[PBE] rhombohedral InPb(11-20) surface (#166), 7.0 Å slab: E_vac − EF = 3.78 eV